rutile GeO2 (P42/mnm), Os on Ge's site, charge +1, spin 3/2, about D2h symmetry, nucleus: Os with 6 O at 1.93 to 1.94 Å, part of the defect and with the most spin by DD-PBE0 on HSE06 geometries (remark: the ground state is unsure) -> spin-up minus spin-down electron count in the atom's Voronoi cell 2.065 electrons